Within rev-vdW-DF2//r2SCAN+rVV10, the reaction HCl(g) → HCl(surface, split or whole) on α-Al₂O₃(0001) following HCl adsorption on the bare surface to θ = 0.7 nm⁻² (surface area of 1.37 nm² per cell) (remark: not checked against measurements) is found to have a cumulative average reaction energy up to this coverage, starting from zero of -2.07 eV.

Within DFT-r2SCAN, an interstitial La solute atom in amorphous Si:H with c_H = 10 at.% (εF = Eg/2, referenced to the VBM) (remark: not checked against measurements; a learned potential made the glass) is found to have a thermodynamically stable charge state of 1 e.

Within optB88-vdW//r2SCAN+rVV10, the reaction MoCl5 → MoCl4* + Cl* at a full inhibitor layer of 1,2-ethanedithiol (bound by ethanedithiol → C2H4* + 2 S* + H2; 2.0 per nm²), less one molecule per cell, on bare W(110) slab (A = 1.48 nm² per cell) (remark: not checked against measurements; the inhibitors move aside, over an unknown barrier) is found to have a transition-state energy referenced to the reactants at infinite separation of -4.63 eV, a reaction barrier from the adsorbed state of 0.36 eV, a change in transition-state energy due to the inhibitor (inhibited − uninhibited, most favorable site on each) of 1.36 eV and a reaction energy to the adsorbed products, relative to the separated reactants of -5.70 eV.

The Cr interstitial in α-Si₃N₄ (P31c, no. 159) was studied in DD-RSH-CAM (remark: a lower state may be missing; this method missed its lab check on levels), where its ZPL (e⁻ capture at q = +2) equals 4.41 eV, its E_rel (e⁻ capture at q = +2) equals 1.12 eV, its average phonon energy for electron capture in charge state +2 equals 71 meV, its Huang–Rhys factor (lower bound) for electron capture in the +2 charge state equals 15.9, its configuration-coordinate crossing-point barrier for electron capture by the +2 charge state equals 2.40 eV and its peak photon energy emitted if electron capture by the +2 charge state is radiative equals 3.28 eV.

Within DFT-HSE06, an Ir-on-Si substitution in quartz (SiO₂) (P3₂21, no. 154) (charge +2, spin 1/2, about C2 symmetry, nucleus: Ir with 4 O at 1.77 to 1.80 Å, part of the defect and with the most spin) is found to have a Voronoi atomic spin population ρ of 0.476 electrons, a spin-up minus spin-down s occupation in the atom's PAW sphere of 0.016 electrons, a d-orbital spin population in the atom's PAW sphere of 0.492 electrons and a Nf↑ − Nf↓ in the atom's PAW sphere of -0.001 electrons.

Within DFT-HSE06, a Si-on-O substitution in wurtzite BeO (remark: not converged with the cell's size; an unsure finite-size correction; the host's gap may be too narrow) is found to have a charge-state transition level (4+/6+) referenced to the VBM of 1.92 eV and a charge-state transition level (4+/6+) under the CBM of 7.64 eV.

Ru single atom on a free-standing 1H-TaS₂ monolayer with a single O-for-S substitution in the top S layer (adsorption from the upper side, 48 sheet atoms per supercell) was studied in rev-vdW-DF2, where its adatom-side work function equals 5.80 eV.

The reaction YCl2* + F* + SiCl4(g) → YCl3* + SiFCl3(g) at a top Y atom (originally bonded to 3 O and 3 F) on fluorinated bixbyite Y2O3(111), with 3.1 F per nm² (1.94 nm² cell) was studied in rev-vdW-DF2//r2SCAN+rVV10 (remark: not checked against measurements; a state may be metastable), where its reaction energy of ligand uptake equals -0.34 eV.

the Σ21 (541)[-111] symmetric tilt grain boundary in fcc Rh was studied in PBEsol + Landauer transport (remark: the same calculation in r2SCAN missed its lab check; a lower structure may exist), where its resistance-area product equals 0.314 fΩ m², its average electron reflection coefficient equals 42.0 % and its area-normalised Landauer conductance, G/A equals 1.335 ×10¹⁵ S/m².

An O atom (neighbours Zn at 1.93 Å (which has 5 O), Zn at 1.94 Å (4 O), In at 2.17 Å (5 O), In at 2.30 Å (4 O); 3.43 Å from the defect) at an O vacancy (charge +1; the missing O was bonded to 2 In and 1 Zn; nearest metals In at 2.0 Å, Zn at 2.1 Å, In at 2.3 Å, In at 3.1 Å and Zn at 3.8 Å) in amorphous InZnO_x (In/Zn = 1/1) was studied in HSE06 on r2SCAN geometries (remark: not checked against measurements; a learned potential made the glass; it may ionize in a larger cell; this form is never the stable one in HSE06), where its isotropic component of the ¹⁷O hyperfine tensor equals -54.0 MHz, its principal ¹⁷O HFCC (smallest in magnitude) equals -45.6 MHz, its intermediate-magnitude ¹⁷O A-tensor principal component equals -45.7 MHz and its ¹⁷O hyperfine tensor eigenvalue of greatest magnitude equals -70.8 MHz.

Within PBE0-D3(BJ)//ωB97X-D3(BJ), the gas-phase dissociative electron attachment e⁻ + ZnEt2(py) → ZnEt(py) + C2H5⁻ (py: pyridine) (remark: not checked against measurements) is found to have a 0 K thermochemical limit for the reaction of 2.92 eV.

Within r2SCAN-D4/SMD//B3LYP-D4 with no outer waters, the ligand exchange reaction [Cr(H₂O)₆]³⁺ + NO₃⁻ → [Cr(NO₃)(H₂O)₅]²⁺ + H₂O in water (ligand, in any protonation state: nitrate) (remark: the same calculation in ωB97M-V/SMD missed its lab check; the method's mean absolute error on like measurements is 8.8 log units) is found to have a log10 K_assoc at T = 25 °C of 5.2.

Within HSE06+D3(BJ)//r2SCAN+rVV10, Bi_2 cluster supported on a WSe₂ monolayer (prior to any reaction with the substrate) (remark: the same calculation in r2SCAN+rVV10 missed its lab check) is found to have an energy of the heaped or upright form less the flat-lying form of 0.27 eV.

an Cu atom inserted into amorphous Si₂N₂O (charge state -1, averaged over the lowest-energy site in each cell) was studied in DFT-r2SCAN (remark: a learned potential made the glass; the guest binds to a flaw of the glass in some cells), where its net spin magnetization equals 0 μ_B.

A Ga atom (neighbours O at 1.82, 1.82 and 1.88 Å; H at 1.64 Å; nearest metal Zn at 2.80 Å; 1.64 Å from the defect) at an O vacancy holding two H (charge 0; as two H on metals; the missing O was bonded to 2 Ga and 1 Zn; nearest metals Ga at 1.8 Å, Zn at 2.0 Å, Zn at 2.5 Å, Zn at 2.6 Å and Zn at 3.5 Å) in amorphous GaZnO_x (Ga/Zn = 1/2) was studied in HSE06 on r2SCAN geometries (remark: such values missed their lab check; a learned potential made the glass; includes a lasting rearrangement of the glass; the sign means little, as η is near 1), where its nuclear quadrupole coupling constant C_Q of ⁷¹Ga equals 12.5 MHz and its ηQ equals 0.98.

gaseous PMe2Ph (name: dimethyl(phenyl)phosphine) was studied in PBE0-D3(BJ)//ωB97X-D3(BJ) (remark: not checked against measurements), where its vertical ionization energy equals 7.91 eV and its first adiabatic ionization energy equals 7.23 eV.

gaseous Mn(MeCp)(CO)3 (name: tricarbonyl(methylcyclopentadienyl)manganese) was studied in PBE0-D3(BJ)//ωB97X-D3(BJ) (remark: not checked against measurements; the double hybrid and the other functionals disagree; a structure keeps a stray imaginary mode; the ion is at best metastable), where its vertical detachment energy of the anion equals 1.15 eV.

Within PBE0-D3(BJ)//ωB97X-D3(BJ), gaseous CrOCl2 (name: dichlorooxochromium) (remark: not checked against measurements) is found to have a vertical ionization energy of 10.72 eV, a first adiabatic ionization energy of 10.55 eV, a vertical first electron affinity of 2.47 eV, an adiabatic electron affinity (AEA) of 2.91 eV and a vertical detachment energy of the anion of 3.31 eV.

A vacant Al site in AuAl₂ intermetallic (Fm-3m, no. 225) was studied in r2SCAN + dilute-defect thermodynamics with r2SCAN vibrations (remark: this method missed its lab check on diffusion in compounds), where its log10 of the equilibrium defect concentration per lattice site at 400 °C in the stoichiometric crystal equals -11.2, its log₁₀ of the thermal-equilibrium defect concentration per lattice site at 400 °C for an 0.2 at.% Al excess equals -13.6 and its log₁₀ of the thermal-equilibrium defect concentration per lattice site at 400 °C for an 0.2 at.% Au excess equals -8.7.

Within ωB97M-V//ωB97X-D3(BJ), the gas-phase fragmentation of HOCO⁺ to O⁺ and neutral C(OH) (parent molecule: hydroxyformyl radical) (remark: not checked against measurements) is found to have an E_diss at 0 K of 12.39 eV.

A W atom (in F4W; bonded to 4 F, and to 2 N of the surface) of reacted WF6 (split into F4W (on Al and N) and 2 × F (on Al)) on clean (10-10)-oriented AlN surface (surface coverage 1.08 nm⁻²) was studied in r2SCAN ΔSCF on r2SCAN+rVV10 geometries (remark: not checked against measurements; other products may be lower; less sure for a transition metal in a compound), where its initial-state part of BE(W 4f7/2) − BE(4f7/2 of W bonded to 6 F in WF₆ gas) equals -3.45 eV.

Within r2SCAN+rVV10//rev-vdW-DF2, MoOF adsorbed on Mo(110) precovered with 7.1 N per nm² (1.12 nm² cell) (remark: the same calculation in rev-vdW-DF2 missed its lab check on clean surfaces; the layer rearranges into a higher form than its reference, and a lower one may exist) is found to have an adsorption energy (negative values indicate binding) of -4.98 eV and a change in E_ads with respect to the pristine surface (positive = less strongly bound) of 0.59 eV.

Within HSE06 on r2SCAN geometries, an O atom (bonded to 1 In, 1 Ga and 1 Zn; 3.63 Å from the defect) at interstitial H (charge -1; as a hydroxyl; nearest metals Ga at 2.5 Å, Zn at 2.5 Å, In at 2.6 Å, In at 2.6 Å and Zn at 3.3 Å) in amorphous InGaZnO4 (cooled at 3 K/ps) (remark: such values missed their lab check; a learned potential made the glass; it may ionize in a larger cell; metals trap two of the electrons, and in HSE06 such forms are almost never as stable as charge +1) is found to have a ¹⁷O C_Q of 5.20 MHz.

gaseous AsOF3 (name: trifluorooxoarsenic) was studied in binary-encounter-Bethe (BEB) theory on Hartree-Fock orbitals with an ωB97M-V threshold (remark: not checked against measurements), where its σ_max (total electron-impact ionization) equals 6.54 Å² and its electron energy at the ionization cross section maximum equals 113 eV.

Within r2SCAN+rVV10, a SrTiO₃-based perovskite alloy with 3 Y on the Sr sublattice and 3 Al on the Ti sublattice per 8 formula units (SG P1, 1 SQS cell, unstressed) (remark: not checked against measurements) is found to have a calculated bandgap energy of 2.64 eV.

Within transition-state theory on ωB97M-V//r2SCAN+rVV10, the reaction [C5H7O2]* + HfCp2Me2 → Me* + [C5H7O2]Hf(C5H5)2Me* (HfCp2Me2 = bis(cyclopentadienyl)dimethylhafnium) at a full inhibitor layer of acetylacetone (enol) (bound by Hacac + OH* → C5H7O2* + H2O; 3.3 per nm²) on amorphous HfO2 with 6.7 OH per nm² (1.19 nm² cell, gas at 10 Pa) (remark: not checked against measurements; a higher saddle may lie on the way; a product has no bond to the surface, and might desorb; an unconfirmed saddle; one patch of a glass that a learned potential made; the product can fall back, so it assumes a further step that takes 1 s; with estimated vibrations) is found to have a log10 of the net turnover frequency in s⁻¹ at 150 °C, neglecting competing reactions of -15.6, a log10 of the net turnover frequency in s⁻¹ at 250 °C, neglecting competing reactions of -13.7 and a log10 of the net turnover frequency in s⁻¹ at 350 °C, neglecting competing reactions of -13.9.

In–O bond cleavage in In(OH)₂(H₂O)-OIn(OH)₂(H₂O) (In₂O₃ cluster model) by HO₂⁻ in aqueous solution with the anion's O–O bond left intact (3 additional explicit water molecules, 1 M etchant, pathway in which the metal first binds the incoming group) was studied in B3LYP-D4/C-PCM (remark: this method missed its lab check; the metal has fewer neighbors than in many solids, so may react far more easily than its film; the metal may hold too few waters; ωB97M-V's barriers on metals are below measured ones; forms with a further bridge, which can be much lower, were left out), where its Gibbs free energy increase at 25 °C between the two points that define the ωB97M-V barrier equals 36.4 kJ mol⁻¹.

The recoil ejection of F from the surface of surface obtained by adding 5.1 HF units per nm² to clean Si(100) with p(2×2) dimer buckling (single recoil event of 7.753 eV, outermost F knocked outward at 0° to the surface normal, 1 F-Si bond to the substrate, 1.18 nm² supercell at 0 K) was studied in r2SCAN molecular dynamics, where its normal kinetic energy of the F atom at 6.31 fs equals 6.11 eV, its normal kinetic energy of the F atom at 13.71 fs equals 4.09 eV, its normal kinetic energy of the F atom at 22.51 fs equals 2.62 eV, its normal kinetic energy of the F atom at 33.01 fs equals 1.66 eV, its normal kinetic energy of the F atom at 46.51 fs equals 1.09 eV and its normal kinetic energy of the F atom at 61.51 fs equals 0.83 eV.

nickel zinc silicide (Ni₂Zn₃Si) (Fd-3m, no. 227) (crystal structure from r2SCAN) was studied in HSE06 + Boltzmann transport with a constant relaxation time (remark: the same calculation in r2SCAN missed its lab check on Hall coefficients for a constant mean free path), where its low-field Hall coefficient R0 at T = 295 K equals 1.23 ×10⁻¹⁰ m³/C.

Within a collision-limit estimate on r2SCAN-D4//PBE0-D3(BJ), the gas-phase reaction TaF5(py) → TaF5 + pyridine (py: pyridine) (remark: not checked against measurements) is found to have a common logarithm of an upper bound on the high-pressure-limit rate constant in s⁻¹ at 200 °C of 3.6, a common logarithm of an upper bound on the high-pressure-limit rate constant in s⁻¹ at 300 °C of 6.2 and a common logarithm of an upper bound on the high-pressure-limit rate constant in s⁻¹ at 400 °C of 7.9.

Within DD-r2SCAN, a Se-on-N substitution in wurtzite GaN (lowest-energy structure taken separately for each charge) (remark: not checked against measurements) is found to have a minimum eigenvalue of the elastic dipole tensor P(q = +1), electron chemical potential at the VBM (positive for a defect that expands the host) of 19.6 eV, an intermediate principal double-force moment of the defect (elastic dipole, positive = expansive), charge +1, Fermi level at the top of the valence band of 21.8 eV and a highest elastic dipole principal value for the defect with charge +1, Fermi level at the top of the valence band (expansion positive) of 21.8 eV.

the gas-phase dissociative electron attachment e⁻ + AuMe(PMe3) → Au(PMe3)⁻ (as loosely held pieces) + CH3 was studied in ωB97M-V//ωB97X-D3(BJ) (remark: not checked against measurements), where its 0 K thermochemical limit for the reaction equals 2.21 eV.